Relaxed structures from a DFT study of these cases:
- dicarbonyl(cyclopentadienyl)cobalt adsorbed on a full inhibitor layer of acetic acid (bound by AcOH → C2H3O2* + ½ H2; 6.7 per nm²) on bare Cu(111)
- the reaction [C2H3O2]* + CoCp(CO)2 → [C2H3O2]Co(C5H5)(CO)* + CO (CoCp(CO)2 = dicarbonyl(cyclopentadienyl)cobalt) at a full inhibitor layer of acetic acid (bound by AcOH → C2H3O2* + ½ H2; 6.7 per nm²) on bare Cu(111)
- dicarbonyl(cyclopentadienyl)cobalt adsorbed on a full inhibitor layer of acetic acid (bound by AcOH → C2H3O2* + ½ H2; 6.7 per nm²), less one molecule per cell, on bare Cu(111)
- the reaction CoCp(CO)2 → Co(C5H5)(CO)* + CO* (CoCp(CO)2 = dicarbonyl(cyclopentadienyl)cobalt) at a full inhibitor layer of acetic acid (bound by AcOH → C2H3O2* + ½ H2; 6.7 per nm²), less one molecule per cell, on bare Cu(111)
- the reaction [C2H3O2]* + CoCp(CO)2 → [C2H3O2]Co(C5H5)(CO)* + CO (CoCp(CO)2 = dicarbonyl(cyclopentadienyl)cobalt) at a full inhibitor layer of acetic acid (bound by AcOH → C2H3O2* + ½ H2; 6.7 per nm²), less one molecule per cell, on bare Cu(111)

They can include metastable forms and reference structures, such as a clean host or a free molecule. Learned potentials proposed many of the starting structures, and made any amorphous part.

A slab (C27CoCu108H35O22), relaxed in r2SCAN+rVV10 with the first 54 atoms held:
193
Lattice="13.0813 0 0 -6.5407 11.3288 0 0 0 30" pbc="T T F"
Cu 2.907 0 6
Cu 7.267 0 6
Cu 11.628 0 6
Cu 0.727 1.259 6
Cu 5.087 1.259 6
Cu 9.448 1.259 6
Cu -1.454 2.518 6
Cu 2.907 2.518 6
Cu 7.267 2.518 6
Cu 0.727 3.776 6
Cu 5.087 3.776 6
Cu 9.448 3.776 6
Cu -1.454 5.035 6
Cu 2.907 5.035 6
Cu 7.267 5.035 6
Cu -3.634 6.294 6
Cu 0.727 6.294 6
Cu 5.087 6.294 6
Cu -1.454 7.553 6
Cu 2.907 7.553 6
Cu 7.267 7.553 6
Cu -3.634 8.811 6
Cu 0.727 8.811 6
Cu 5.087 8.811 6
Cu -5.814 10.07 6
Cu -1.453 10.07 6
Cu 2.907 10.07 6
Cu 1.454 0 8.056
Cu 5.814 0 8.056
Cu 10.174 0 8.056
Cu -0.727 1.259 8.056
Cu 3.634 1.259 8.056
Cu 7.994 1.259 8.056
Cu 1.454 2.518 8.056
Cu 5.814 2.518 8.056
Cu 10.174 2.518 8.056
Cu -0.727 3.776 8.056
Cu 3.634 3.776 8.056
Cu 7.994 3.776 8.056
Cu -2.907 5.035 8.056
Cu 1.454 5.035 8.056
Cu 5.814 5.035 8.056
Cu -0.727 6.294 8.056
Cu 3.634 6.294 8.056
Cu 7.994 6.294 8.056
Cu -2.907 7.553 8.056
Cu 1.454 7.553 8.056
Cu 5.814 7.553 8.056
Cu -5.087 8.811 8.056
Cu -0.727 8.811 8.056
Cu 3.634 8.811 8.056
Cu -2.907 10.07 8.056
Cu 1.454 10.07 8.056
Cu 5.814 10.07 8.056
Cu 6.506 1.24 10.06
Cu 10.929 1.237 10.098
Cu 4.344 2.488 10.147
Cu 8.735 2.513 10.072
Cu 2.16 3.735 10.088
Cu 6.53 3.761 10.063
Cu -0.021 5.003 10.121
Cu 4.355 5.017 10.079
Cu 8.695 5.006 10.108
Cu -2.189 6.273 10.078
Cu 2.158 6.288 10.094
Cu 6.517 6.283 10.129
Cu -0.006 7.539 10.058
Cu 4.349 7.54 10.136
Cu 8.694 7.549 10.089
Cu -2.206 8.805 10.12
Cu 2.195 8.798 10.088
Cu -0.025 10.049 10.06
Cu -2.204 11.313 10.13
Cu 2.189 11.296 10.066
Cu 2.169 1.246 10.152
Cu 0.001 2.492 10.165
Cu 10.886 3.76 10.151
Cu 6.535 8.793 10.153
Cu -4.385 10.049 10.163
Cu 4.361 10.065 10.157
Cu 6.54 11.307 10.195
Cu 9.424 1.239 12.037
Cu 7.284 2.45 12.021
Cu 2.89 5.032 12.023
Cu 9.435 6.248 12.04
Cu 0.722 8.83 12.033
Cu 0.735 11.326 12.023
Cu 5.114 3.743 12.094
Cu 7.243 4.972 12.135
Cu 0.706 6.298 12.108
Cu -1.442 7.537 12.064
Cu -1.42 10.041 12.137
Cu 11.574 0.008 12.23
Cu 0.754 1.246 12.235
Cu 5.133 1.235 12.196
Cu 2.944 2.546 12.2
Cu 11.596 2.51 12.156
Cu 9.379 3.725 12.214
Cu 0.723 3.786 12.164
Cu -1.518 5.014 12.168
Cu 5.008 6.272 12.166
Cu 2.844 7.533 12.16
Cu 7.26 7.462 12.171
Cu -3.623 8.746 12.17
Cu 5.057 8.787 12.152
Cu 7.251 10.013 12.245
Cu 2.849 10.075 12.172
Cu -3.617 11.294 12.151
O -0.298 7.164 13.747
O 6.149 4.151 13.821
O 1.159 4.318 14.023
O -3.435 8.055 14.022
O 2.924 0.008 14.082
O 5.558 1.019 14.133
O 11.591 2.506 14.088
O 3.123 3.235 14.106
O 9.051 4.107 14.116
O -1.561 5.364 14.125
O 4.881 5.964 14.14
O 7.671 6.991 14.079
O 2.511 7.652 14.096
O 5.103 8.792 14.079
O 2.307 9.891 14.071
O -0.998 10.1 14.05
O 11.401 0.277 14.187
O 1.069 1.256 14.193
O 7.109 9.779 14.211
H 8.986 1.468 14.313
C -0.894 6.331 14.533
C 2.191 3.911 14.63
C 5.577 5.024 14.572
C 8.718 7.444 14.629
C 2.04 0.644 14.714
C 11.598 1.41 14.712
C 2.395 8.77 14.66
C 6.078 9.264 14.72
C -0.945 11.201 14.665
H 7.449 2.023 14.958
C 8.528 2.014 15.145
C 9.002 3.435 15.181
C 5.789 4.862 16.043
C -0.746 6.583 15.997
H 8.734 1.485 16.073
C 2.317 4.318 16.071
H 2.632 5.366 16.079
C 8.901 7.204 16.095
C 2.218 0.694 16.206
C 11.812 1.48 16.195
H 6.861 4.898 16.249
H 9.383 6.227 16.206
H -1.048 7.611 16.207
C 2.31 8.788 16.162
C 5.976 9.172 16.217
C -0.761 11.127 16.157
H 5.424 3.877 16.337
O 9.283 3.998 16.286
H 0.309 6.486 16.256
H 3.159 1.209 16.411
H -0.671 2.356 16.432
H 1.261 8.683 16.447
H 0.306 10.994 16.356
H -3.549 7.976 16.529
H 5.787 8.132 16.49
H 2.68 9.737 16.548
H 5.114 9.756 16.539
H 12.291 0.573 16.554
H 5.446 0.713 16.64
H 3.059 3.718 16.592
H 1.349 4.249 16.567
H 5.267 5.636 16.602
H -1.337 5.879 16.575
H 7.94 7.154 16.605
H 2.87 7.955 16.583
H -1.293 10.266 16.558
H -4.229 11.006 16.588
H 1.403 1.215 16.7
H 10.851 1.595 16.705
H 6.876 9.535 16.708
H 6.758 2.459 17.375
Co 9.297 3.447 18.115
C 7.385 2.62 18.238
H 8.501 0.684 18.384
C -2.144 3.869 18.378
O -1.041 4.114 18.623
C 8.326 1.685 18.746
H 6.82 4.696 18.875
C 7.422 3.813 19.022
O -2.309 7.237 19.092
C -3.321 6.853 19.408
C 9.02 2.338 19.797
C 8.451 3.651 19.973
H 9.831 1.926 20.377
H 8.772 4.383 20.696

A slab (C27CoCu108H35O22, net moment 0.5 μB), relaxed in r2SCAN+rVV10 with the first 54 atoms held:
193
Lattice="13.0813 0 0 -6.5407 11.3288 0 0 0 30" pbc="T T F"
Cu 2.907 0 6
Cu 7.267 0 6
Cu 11.628 0 6
Cu 0.727 1.259 6
Cu 5.087 1.259 6
Cu 9.448 1.259 6
Cu -1.454 2.518 6
Cu 2.907 2.518 6
Cu 7.267 2.518 6
Cu 0.727 3.776 6
Cu 5.087 3.776 6
Cu 9.448 3.776 6
Cu -1.454 5.035 6
Cu 2.907 5.035 6
Cu 7.267 5.035 6
Cu -3.634 6.294 6
Cu 0.727 6.294 6
Cu 5.087 6.294 6
Cu -1.454 7.553 6
Cu 2.907 7.553 6
Cu 7.267 7.553 6
Cu -3.634 8.811 6
Cu 0.727 8.811 6
Cu 5.087 8.811 6
Cu -5.814 10.07 6
Cu -1.453 10.07 6
Cu 2.907 10.07 6
Cu 1.454 0 8.056
Cu 5.814 0 8.056
Cu 10.174 0 8.056
Cu -0.727 1.259 8.056
Cu 3.634 1.259 8.056
Cu 7.994 1.259 8.056
Cu 1.454 2.518 8.056
Cu 5.814 2.518 8.056
Cu 10.174 2.518 8.056
Cu -0.727 3.776 8.056
Cu 3.634 3.776 8.056
Cu 7.994 3.776 8.056
Cu -2.907 5.035 8.056
Cu 1.454 5.035 8.056
Cu 5.814 5.035 8.056
Cu -0.727 6.294 8.056
Cu 3.634 6.294 8.056
Cu 7.994 6.294 8.056
Cu -2.907 7.553 8.056
Cu 1.454 7.553 8.056
Cu 5.814 7.553 8.056
Cu -5.087 8.811 8.056
Cu -0.727 8.811 8.056
Cu 3.634 8.811 8.056
Cu -2.907 10.07 8.056
Cu 1.454 10.07 8.056
Cu 5.814 10.07 8.056
Cu 6.505 1.24 10.059
Cu 10.93 1.238 10.098
Cu 4.344 2.488 10.148
Cu 8.735 2.514 10.072
Cu 2.16 3.735 10.088
Cu 6.529 3.761 10.061
Cu -0.021 5.003 10.122
Cu 4.355 5.017 10.079
Cu 8.695 5.006 10.107
Cu -2.188 6.273 10.078
Cu 2.158 6.289 10.094
Cu 6.517 6.284 10.128
Cu -0.006 7.539 10.057
Cu 4.349 7.54 10.137
Cu 8.694 7.55 10.088
Cu -2.206 8.805 10.12
Cu 2.196 8.798 10.088
Cu -0.026 10.05 10.06
Cu -2.204 11.314 10.131
Cu 2.19 11.296 10.065
Cu 2.169 1.247 10.153
Cu 0.001 2.493 10.167
Cu 10.886 3.76 10.152
Cu 6.535 8.793 10.153
Cu -4.385 10.05 10.164
Cu 4.362 10.065 10.157
Cu 6.541 11.308 10.195
Cu 9.424 1.24 12.035
Cu 7.284 2.45 12.018
Cu 2.891 5.033 12.022
Cu 9.435 6.248 12.036
Cu 0.721 8.83 12.031
Cu 0.735 11.327 12.021
Cu 5.116 3.743 12.094
Cu 7.242 4.973 12.129
Cu 0.706 6.298 12.107
Cu -1.442 7.536 12.064
Cu -1.419 10.042 12.137
Cu 11.573 0.008 12.229
Cu 0.754 1.247 12.237
Cu 5.134 1.235 12.197
Cu 2.944 2.547 12.201
Cu 11.595 2.511 12.159
Cu 9.377 3.727 12.219
Cu 0.724 3.787 12.166
Cu -1.519 5.014 12.17
Cu 5.009 6.272 12.168
Cu 2.843 7.533 12.161
Cu 7.261 7.462 12.172
Cu -3.623 8.746 12.17
Cu 5.057 8.786 12.152
Cu 7.251 10.013 12.246
Cu 2.849 10.076 12.172
Cu -3.618 11.295 12.152
O 6.158 4.151 13.823
O -0.299 7.162 13.751
O 1.157 4.31 14.032
O -3.435 8.068 14.028
O 2.923 0.01 14.085
O 5.561 1.02 14.138
O 11.585 2.501 14.096
O 3.125 3.232 14.11
O 9.057 4.102 14.141
O -1.562 5.362 14.131
O 4.887 5.961 14.147
O 7.676 6.993 14.084
O 2.51 7.656 14.1
O 5.104 8.789 14.081
O 2.314 9.896 14.076
O -1.001 10.101 14.055
O 11.403 0.272 14.19
O 1.066 1.255 14.199
O 7.108 9.779 14.214
H 8.984 1.463 14.327
C -0.894 6.329 14.537
C 2.193 3.908 14.634
C 5.585 5.022 14.575
C 8.72 7.451 14.632
C 2.039 0.645 14.717
C 11.597 1.403 14.716
C 2.397 8.775 14.663
C 6.077 9.262 14.721
C -0.946 11.201 14.668
H 7.448 2.021 14.971
C 8.528 2.008 15.16
C 9.002 3.428 15.197
C 5.798 4.856 16.047
C -0.743 6.579 16.002
H 8.732 1.474 16.085
C 2.327 4.323 16.074
H 2.643 5.37 16.075
C 8.905 7.213 16.1
C 2.219 0.694 16.21
C 11.815 1.47 16.199
H 9.393 6.24 16.211
H -1.049 7.604 16.216
C 2.309 8.792 16.165
C 5.974 9.17 16.22
C -0.76 11.126 16.161
H 5.433 3.87 16.338
O 9.284 3.989 16.311
H 6.871 4.893 16.25
H 0.313 6.485 16.258
H 3.159 1.21 16.413
H -0.67 2.349 16.436
H 1.259 8.686 16.448
H 0.307 10.993 16.359
H -3.548 7.99 16.531
H 5.79 8.13 16.492
H 5.109 9.751 16.54
H 12.3 0.565 16.555
H 5.446 0.712 16.644
H 3.069 3.724 16.594
H 1.361 4.257 16.573
H 5.277 5.628 16.608
H -1.331 5.871 16.578
H 7.945 7.162 16.61
H 2.869 7.959 16.588
H 2.679 9.741 16.552
H -1.292 10.265 16.562
H -4.226 11.005 16.59
H 1.404 1.213 16.705
H 10.853 1.575 16.71
H 6.873 9.538 16.71
H 6.756 2.442 17.393
Co 9.295 3.428 18.124
C 7.382 2.603 18.255
H 8.506 0.671 18.402
C -2.135 3.831 18.41
O -1.038 4.065 18.677
C 8.324 1.669 18.769
H 6.826 4.682 18.884
C 7.42 3.795 19.041
O -2.369 7.133 19.032
C -3.396 6.792 19.348
C 9.01 2.319 19.823
C 8.441 3.633 19.996
H 9.822 1.908 20.403
H 8.761 4.367 20.718

A slab (C26CoCu108H35O21), relaxed in r2SCAN+rVV10 with the first 54 atoms held:
191
Lattice="13.0813 0 0 -6.5407 11.3288 0 0 0 30" pbc="T T F"
Cu 2.907 0 6
Cu 7.267 0 6
Cu 11.628 0 6
Cu 0.727 1.259 6
Cu 5.087 1.259 6
Cu 9.448 1.259 6
Cu -1.454 2.518 6
Cu 2.907 2.518 6
Cu 7.267 2.518 6
Cu 0.727 3.776 6
Cu 5.087 3.776 6
Cu 9.448 3.776 6
Cu -1.454 5.035 6
Cu 2.907 5.035 6
Cu 7.267 5.035 6
Cu -3.634 6.294 6
Cu 0.727 6.294 6
Cu 5.087 6.294 6
Cu -1.454 7.553 6
Cu 2.907 7.553 6
Cu 7.267 7.553 6
Cu -3.634 8.811 6
Cu 0.727 8.811 6
Cu 5.087 8.811 6
Cu -5.814 10.07 6
Cu -1.453 10.07 6
Cu 2.907 10.07 6
Cu 1.454 0 8.056
Cu 5.814 0 8.056
Cu 10.174 0 8.056
Cu -0.727 1.259 8.056
Cu 3.634 1.259 8.056
Cu 7.994 1.259 8.056
Cu 1.454 2.518 8.056
Cu 5.814 2.518 8.056
Cu 10.174 2.518 8.056
Cu -0.727 3.776 8.056
Cu 3.634 3.776 8.056
Cu 7.994 3.776 8.056
Cu -2.907 5.035 8.056
Cu 1.454 5.035 8.056
Cu 5.814 5.035 8.056
Cu -0.727 6.294 8.056
Cu 3.634 6.294 8.056
Cu 7.994 6.294 8.056
Cu -2.907 7.553 8.056
Cu 1.454 7.553 8.056
Cu 5.814 7.553 8.056
Cu -5.087 8.811 8.056
Cu -0.727 8.811 8.056
Cu 3.634 8.811 8.056
Cu -2.907 10.07 8.056
Cu 1.454 10.07 8.056
Cu 5.814 10.07 8.056
Cu 6.506 1.24 10.06
Cu 10.93 1.237 10.098
Cu 4.344 2.488 10.145
Cu 8.735 2.512 10.072
Cu 2.16 3.735 10.087
Cu 6.53 3.761 10.062
Cu -0.021 5.003 10.122
Cu 4.356 5.018 10.079
Cu 8.695 5.005 10.105
Cu -2.188 6.272 10.078
Cu 2.158 6.288 10.094
Cu 6.519 6.284 10.13
Cu -0.006 7.539 10.057
Cu 4.35 7.539 10.138
Cu 8.696 7.55 10.09
Cu -2.206 8.806 10.121
Cu 2.196 8.797 10.088
Cu -0.025 10.049 10.06
Cu -2.203 11.313 10.129
Cu 2.19 11.296 10.066
Cu 2.169 1.246 10.152
Cu 0.001 2.493 10.166
Cu 10.887 3.76 10.151
Cu 6.536 8.793 10.153
Cu -4.384 10.049 10.165
Cu 4.362 10.065 10.157
Cu 6.541 11.307 10.195
Cu 9.425 1.237 12.038
Cu 7.285 2.449 12.021
Cu 2.892 5.033 12.021
Cu 9.434 6.245 12.038
Cu 0.722 8.828 12.034
Cu 0.736 11.325 12.023
Cu 5.113 3.744 12.089
Cu 7.244 4.973 12.131
Cu 0.707 6.298 12.106
Cu -1.444 7.536 12.063
Cu -1.418 10.042 12.137
Cu 11.575 0.008 12.232
Cu 0.755 1.247 12.235
Cu 5.133 1.236 12.193
Cu 2.943 2.546 12.198
Cu 11.597 2.51 12.156
Cu 9.38 3.721 12.21
Cu 0.723 3.787 12.166
Cu -1.519 5.014 12.172
Cu 5.012 6.273 12.171
Cu 2.845 7.531 12.161
Cu 7.266 7.464 12.175
Cu -3.619 8.746 12.178
Cu 5.059 8.786 12.153
Cu 7.253 10.014 12.246
Cu 2.851 10.074 12.17
Cu -3.616 11.295 12.151
O -0.296 7.167 13.743
O 6.162 4.147 13.809
O 1.16 4.317 14.028
O -3.427 8.09 14.042
O -0.989 10.109 14.05
O 2.927 0.013 14.082
O 5.557 1.028 14.131
O 11.592 2.505 14.088
O 3.127 3.238 14.102
O 9.053 4.089 14.113
O -1.562 5.371 14.131
O 4.899 5.96 14.149
O 7.698 6.99 14.077
O 2.516 7.651 14.1
O 5.107 8.789 14.08
O 2.312 9.89 14.07
O 11.404 0.277 14.19
O 1.069 1.258 14.192
O 7.111 9.78 14.211
H 8.982 1.449 14.33
C -0.891 6.337 14.533
C 2.197 3.915 14.629
C 5.593 5.014 14.57
C 8.736 7.454 14.637
C 2.041 0.648 14.714
C 11.599 1.41 14.713
C 2.402 8.771 14.661
C 6.083 9.259 14.72
C -0.943 11.21 14.663
H 7.449 2.015 14.976
C 8.529 2.004 15.159
C 9.003 3.425 15.182
C 5.811 4.834 16.038
C -0.733 6.593 15.996
H 8.737 1.484 16.092
C 2.336 4.331 16.066
H 2.652 5.379 16.064
C 8.915 7.19 16.101
C 2.218 0.698 16.206
C 11.812 1.484 16.196
H 6.884 4.885 16.239
H 9.388 6.207 16.197
H 0.324 6.492 16.246
H -1.029 7.623 16.203
C 2.322 8.794 16.163
C 5.987 9.158 16.217
C -0.763 11.138 16.156
H 5.466 3.838 16.318
O 9.283 3.995 16.284
H 3.159 1.211 16.411
H -0.658 2.354 16.428
H 0.302 10.997 16.36
H 5.786 8.119 16.483
H 1.273 8.695 16.452
H 2.698 9.743 16.544
H 5.133 9.751 16.547
H 12.278 0.573 16.562
H 5.447 0.727 16.636
H 3.082 3.735 16.584
H 1.372 4.266 16.571
H 5.28 5.591 16.61
H -1.323 5.893 16.58
H 7.952 7.137 16.604
H -3.532 7.949 16.554
H 2.88 7.961 16.586
H -1.304 10.282 16.556
H -4.232 11.009 16.588
H 1.402 1.22 16.698
H 10.852 1.618 16.704
H 6.894 9.507 16.706
H 6.783 2.404 17.409
Co 9.3 3.472 18.119
C 7.401 2.617 18.266
C -2.138 3.889 18.372
H 8.556 0.715 18.511
O -1.03 4.121 18.608
C 8.357 1.728 18.825
H 6.784 4.705 18.803
C 7.407 3.846 18.997
C 9.028 2.445 19.85
C 8.429 3.751 19.962
H 9.842 2.077 20.456
H 8.729 4.52 20.657

A slab (C26CoCu108H35O21, net moment 0.5 μB), relaxed in r2SCAN+rVV10 with the first 54 atoms held:
191
Lattice="13.0813 0 0 -6.5407 11.3288 0 0 0 30" pbc="T T F"
Cu 2.907 0 6
Cu 7.267 0 6
Cu 11.628 0 6
Cu 0.727 1.259 6
Cu 5.087 1.259 6
Cu 9.448 1.259 6
Cu -1.454 2.518 6
Cu 2.907 2.518 6
Cu 7.267 2.518 6
Cu 0.727 3.776 6
Cu 5.087 3.776 6
Cu 9.448 3.776 6
Cu -1.454 5.035 6
Cu 2.907 5.035 6
Cu 7.267 5.035 6
Cu -3.634 6.294 6
Cu 0.727 6.294 6
Cu 5.087 6.294 6
Cu -1.454 7.553 6
Cu 2.907 7.553 6
Cu 7.267 7.553 6
Cu -3.634 8.811 6
Cu 0.727 8.811 6
Cu 5.087 8.811 6
Cu -5.814 10.07 6
Cu -1.453 10.07 6
Cu 2.907 10.07 6
Cu 1.454 0 8.056
Cu 5.814 0 8.056
Cu 10.174 0 8.056
Cu -0.727 1.259 8.056
Cu 3.634 1.259 8.056
Cu 7.994 1.259 8.056
Cu 1.454 2.518 8.056
Cu 5.814 2.518 8.056
Cu 10.174 2.518 8.056
Cu -0.727 3.776 8.056
Cu 3.634 3.776 8.056
Cu 7.994 3.776 8.056
Cu -2.907 5.035 8.056
Cu 1.454 5.035 8.056
Cu 5.814 5.035 8.056
Cu -0.727 6.294 8.056
Cu 3.634 6.294 8.056
Cu 7.994 6.294 8.056
Cu -2.907 7.553 8.056
Cu 1.454 7.553 8.056
Cu 5.814 7.553 8.056
Cu -5.087 8.811 8.056
Cu -0.727 8.811 8.056
Cu 3.634 8.811 8.056
Cu -2.907 10.07 8.056
Cu 1.454 10.07 8.056
Cu 5.814 10.07 8.056
Cu 6.505 1.24 10.059
Cu 10.93 1.237 10.099
Cu 4.343 2.488 10.146
Cu 8.735 2.513 10.071
Cu 2.159 3.736 10.088
Cu 6.529 3.761 10.06
Cu -0.021 5.003 10.122
Cu 4.356 5.018 10.078
Cu 8.695 5.005 10.104
Cu -2.188 6.272 10.078
Cu 2.158 6.289 10.094
Cu 6.518 6.286 10.129
Cu -0.006 7.538 10.056
Cu 4.349 7.54 10.138
Cu 8.695 7.551 10.09
Cu -2.207 8.805 10.122
Cu 2.196 8.798 10.088
Cu -0.026 10.049 10.06
Cu -2.204 11.313 10.131
Cu 2.19 11.296 10.065
Cu 2.168 1.246 10.153
Cu 0.001 2.493 10.168
Cu 10.887 3.759 10.152
Cu 6.536 8.793 10.154
Cu -4.385 10.049 10.166
Cu 4.362 10.065 10.158
Cu 6.541 11.307 10.196
Cu 9.424 1.239 12.035
Cu 7.284 2.449 12.018
Cu 2.892 5.034 12.02
Cu 9.433 6.245 12.034
Cu 0.721 8.828 12.03
Cu 0.735 11.326 12.021
Cu 5.114 3.744 12.09
Cu 7.242 4.973 12.125
Cu 0.706 6.298 12.106
Cu -1.444 7.535 12.063
Cu -1.418 10.042 12.138
Cu 11.574 0.009 12.231
Cu 0.754 1.248 12.237
Cu 5.133 1.236 12.196
Cu 2.943 2.548 12.199
Cu 11.595 2.511 12.16
Cu 9.377 3.724 12.215
Cu 0.723 3.788 12.168
Cu -1.521 5.014 12.172
Cu 5.011 6.273 12.169
Cu 2.844 7.533 12.163
Cu 7.266 7.463 12.176
Cu -3.619 8.745 12.177
Cu 5.059 8.786 12.153
Cu 7.252 10.013 12.246
Cu 2.849 10.075 12.172
Cu -3.617 11.296 12.152
O -0.298 7.163 13.748
O 6.159 4.149 13.816
O 1.15 4.306 14.037
O -3.431 8.101 14.048
O 2.925 0.015 14.085
O 5.557 1.026 14.138
O 11.586 2.502 14.097
O 3.124 3.238 14.106
O 9.054 4.085 14.137
O -1.568 5.368 14.135
O 4.894 5.962 14.149
O 7.697 6.994 14.084
O 2.513 7.655 14.103
O 5.108 8.787 14.082
O 2.319 9.896 14.077
O -0.995 10.106 14.054
O 11.405 0.272 14.194
O 1.065 1.256 14.198
O 7.11 9.781 14.215
H 8.984 1.442 14.345
C -0.894 6.333 14.536
C 2.191 3.912 14.633
C 5.589 5.018 14.572
C 8.733 7.463 14.641
C 2.039 0.648 14.717
C 11.597 1.404 14.717
C 2.402 8.775 14.664
C 6.082 9.26 14.722
C -0.946 11.206 14.667
H 7.446 2.011 14.971
C 8.524 1.997 15.169
C 9.001 3.416 15.195
C 5.805 4.843 16.042
C -0.735 6.588 16
H 8.719 1.473 16.102
C 2.334 4.333 16.07
H 2.652 5.38 16.063
C 8.913 7.203 16.107
C 2.219 0.698 16.209
C 11.811 1.473 16.202
H 6.878 4.897 16.24
H 9.399 6.228 16.205
H 0.323 6.489 16.25
H -1.034 7.616 16.209
C 2.315 8.794 16.167
C 5.983 9.161 16.22
C -0.769 11.131 16.161
H 5.459 3.848 16.326
O 9.287 3.983 16.305
H 3.156 1.218 16.413
H -0.673 2.351 16.439
H 0.296 10.993 16.366
H 5.792 8.121 16.487
H 1.265 8.692 16.451
H 5.121 9.745 16.546
H 12.293 0.568 16.561
H 5.437 0.718 16.642
H 3.081 3.736 16.588
H 1.372 4.27 16.577
H 5.273 5.603 16.61
H -1.324 5.885 16.582
H 7.949 7.142 16.608
H -3.543 7.971 16.559
H 2.873 7.961 16.59
H 2.687 9.743 16.552
H -1.308 10.273 16.558
H -4.223 11.009 16.59
H 1.401 1.213 16.703
H 10.847 1.58 16.708
H 6.884 9.52 16.711
H 6.764 2.401 17.415
Co 9.282 3.463 18.123
C 7.381 2.612 18.274
C -2.149 3.872 18.41
H 8.541 0.712 18.514
O -1.053 4.099 18.682
C 8.335 1.721 18.836
H 6.774 4.701 18.808
C 7.388 3.838 19.008
C 9.001 2.432 19.865
C 8.403 3.74 19.978
H 9.813 2.062 20.471
H 8.702 4.507 20.675
